## Rh-Cu-Al compound RhCu2Al6 (No. 12), uniaxial [100] strain of +2%
r2SCAN results
energy relative to the unstrained cell: 2.926 meV/atom
uniaxial stress, positive in tension: 2.936 GPa

## zinc mercury telluride (ZnHgTe2) (No. 115), biaxial ε∥ = +1.5%, (001) plane
WC results
energy relative to the unstrained cell: 1.888 meV/atom
mean in-plane stress, positive in tension: 0.720 GPa

## mercury zinc sulfide (HgZnS2) (No. 156), biaxial ε∥ = +2%, (11-20) plane
LDA results
energy relative to the unstrained cell: 5.826 meV/atom
mean in-plane stress, positive in tension: 2.272 GPa

## half-Heusler TiPtGe (F-43m), -0.8% biaxial strain in the (001) plane
PET-MAD-S 1.6+D3(BJ) (machine-learned potential) results
energy relative to the unstrained cell: 1.552 meV/atom
mean in-plane stress, positive in tension: -1.735 GPa

## CuPt-type InAlP2, uniaxial [11-20] strain of +2.25%
PET-OMat-S+D3(BJ) (machine-learned potential) results
energy relative to the unstrained cell: 3.308 meV/atom
uniaxial stress, positive in tension: 2.086 GPa

## platinum zinc oxide (Pt3ZnO6) (No. 65), uniaxial [100] strain of +1%
r2SCAN results
energy relative to the unstrained cell: 0.922 meV/atom
uniaxial stress, positive in tension: 2.741 GPa

## In2SeS, two-dimensional crystal, uniaxial strain of +2% in the sheet plane, transverse to the shortest primitive vector
MACE-MPA-0 (machine-learned potential) results
energy relative to the unstrained cell: 2.248 meV/atom
uniaxial stress, positive in tension: 1.024 N/m

## tausonite (strontium titanium oxide), +1.5% strain along [111], no Poisson relaxation
LDA results
energy relative to the unstrained cell: 2.839 meV/atom
uniaxial stress, positive in tension: 5.203 GPa

## BaSrTi2O6 (BST 50/50) (No. 123), biaxial ε∥ = -1.5%, (001) plane
PBEsol results
energy relative to the unstrained cell: 7.110 meV/atom
mean in-plane stress, positive in tension: -6.068 GPa

## ZnS (R3m), +4.5% shear strain between [11-20] and [0001]
Stillinger-Weber (force field) results
energy relative to the unstrained cell: 2.748 meV/atom
shear stress: 1.037 GPa

## scandium gallium aluminum nitride (Sc2GaAlN4) (No. 156), biaxial ε∥ = -2%, (0001) plane
PET-OMAD-S+D3(BJ) (machine-learned potential) results
energy relative to the unstrained cell: 7.775 meV/atom
mean in-plane stress, positive in tension: -5.330 GPa

## Ti4CN3 (C2/m), +2.25% biaxial strain in the (001) plane, other dimensions held
MACE-MPA-0 (machine-learned potential) results
energy relative to the unstrained cell: 19.28 meV/atom
mean in-plane stress, positive in tension: 13.40 GPa

## magnesium zinc oxide (Mg4Zn3O7) (No. 166), biaxial ε∥ = +1.2%, (0001) plane
rigid-ion Morse (force field) results
energy relative to the unstrained cell: 2.972 meV/atom
mean in-plane stress, positive in tension: 4.170 GPa

## niobium tungsten rhenium sulfide (NbWReS6), two-dimensional crystal, ΔL/L0 = +1% along the in-plane direction orthogonal to a shortest lattice vector, other dimensions clamped
PBE results
energy relative to the unstrained cell: 1.154 meV/atom
uniaxial stress, positive in tension: 1.267 N/m

## Nd2SbO2 (No. 139), biaxial ε∥ = +2%, (110) plane
PET-OMat-S (machine-learned potential) results
energy relative to the unstrained cell: 7.322 meV/atom
mean in-plane stress, positive in tension: 2.544 GPa

## Pb8S2Se3Te3 (No. 25), +2% strain along [001], no Poisson relaxation
GFN1-xTB (tight binding) results
energy relative to the unstrained cell: 2.118 meV/atom
uniaxial stress, positive in tension: 1.000 GPa

## beta′-molybdic oxide, biaxial ε∥ = +1%, (001) plane
MACE-MPA-0 (machine-learned potential) results
remark: doubtful
energy relative to the unstrained cell: 0.454 meV/atom
mean in-plane stress, positive in tension: 0.513 GPa

## Pt-Ni-Al compound Pt3NiAl4 (No. 146), +2% strain along [1-100], no Poisson relaxation
PBEsol results
energy relative to the unstrained cell: 4.957 meV/atom
uniaxial stress, positive in tension: 5.634 GPa

## L12 Fe3Ni (Pm-3m), -3.6% biaxial strain in the (111) plane
PET-OMat-S (machine-learned potential) results
energy relative to the unstrained cell: 44.82 meV/atom
mean in-plane stress, positive in tension: -22.30 GPa

## cubic sodium tantalum oxide (No. 221), biaxial ε∥ = +2%, (001) plane
r2SCAN results
energy relative to the unstrained cell: 15.00 meV/atom
mean in-plane stress, positive in tension: 9.572 GPa

## Li2O (lithia) (No. 225), biaxial ε∥ = -1.6%, (111) plane
r2SCAN results
energy relative to the unstrained cell: 2.924 meV/atom
mean in-plane stress, positive in tension: -3.476 GPa

## Mo2SSe3, sheet, +3.2% uniaxial strain along a shortest lattice vector, other dimensions held
PET-OMat-S (machine-learned potential) results
energy relative to the unstrained cell: 9.776 meV/atom
uniaxial stress, positive in tension: 3.042 N/m

## marcasite-type osmium diantimonide, +2% strain along [100], no Poisson relaxation
PBEsol results
energy relative to the unstrained cell: 6.985 meV/atom
uniaxial stress, positive in tension: 5.175 GPa

## La-Co compound La2Co3 (No. 64), uniaxial [001] strain of +1.6%
PET-OMat-S (machine-learned potential) results
energy relative to the unstrained cell: 0.489 meV/atom
uniaxial stress, positive in tension: 0.539 GPa